{"formula": "2H-WS2", "sg": "P63/mmc", "case": "Ir substituting for W, 1 in 8", "xc": "HSE06+D3(BJ)", "calculated largest eigenvalue gap in the neighborhood of the Fermi level [eV]": 0.415, "calculated energy gap between occupied and unoccupied states [eV]": 0.000, "measured": "undoped WS2 (P63/mmc): band gap 1.35 eV (indirect, bulk)"}
{"formula": "Al4PAs3", "sg": "P3m1", "case": "silicon substituting for arsenic (SiAs) (site 2 of 3), sublattice concentration 1/12", "xc": "HSE06", "calculated largest eigenvalue gap in the neighborhood of the Fermi level [eV]": 1.815, "calculated energy gap between occupied and unoccupied states [eV]": 0.000}
{"formula": "Ga5AlN4P2", "sg": "R3", "case": "boron substituting for gallium (BGa) (next to 4 N), sublattice concentration 1/10", "xc": "LDA", "calculated largest eigenvalue gap in the neighborhood of the Fermi level [eV]": 0.649, "calculated energy gap between occupied and unoccupied states [eV]": 0.649}
{"formula": "rhombohedral BiAlO3", "sg": "R3c", "xc": "AM05", "calculated largest eigenvalue gap in the neighborhood of the Fermi level [eV]": 2.867, "calculated energy gap between occupied and unoccupied states [eV]": 2.867}
{"formula": "MgScSnN3", "sg": "Cc", "xc": "BEEF-vdW", "calculated largest eigenvalue gap in the neighborhood of the Fermi level [eV]": 2.344, "calculated energy gap between occupied and unoccupied states [eV]": 2.344}
{"formula": "Rb2ReBr6", "sg": "Fm-3m", "case": "neutral interstitial rhenium (Re_i), 36 atoms/cell", "xc": "HSE06", "remark": "not the ground state; doubtful", "calculated largest eigenvalue gap in the neighborhood of the Fermi level [eV]": 1.679, "calculated energy gap between occupied and unoccupied states [eV]": 0.880, "total magnetic moment per cell [μ_B]": 3, "largest atomic spin magnetic moment [μ_B]": 2.619}
{"formula": "CaLu2Po4", "sg": "P2/m", "xc": "HSE06", "calculated largest eigenvalue gap in the neighborhood of the Fermi level [eV]": 1.089, "calculated energy gap between occupied and unoccupied states [eV]": 1.089}
{"formula": "Cu2CoCrO4", "sg": "C2/m", "case": "chlorine substituting for oxygen (ClO) (next to 3 Co and 1 Cu), sublattice concentration 1/16", "xc": "PBEsol", "calculated largest eigenvalue gap in the neighborhood of the Fermi level [eV]": 0.380, "calculated energy gap between occupied and unoccupied states [eV]": 0.000}